crystal & space group & case & theory & E_form [eV atom⁻¹] & measured \\
\hline
Sn & Fm-3m & no spin & DFT (r2SCAN) & 0.2 & Sn (grey, Fd-3m): formation enthalpy = -2.1 kJ/mol (298 K) \\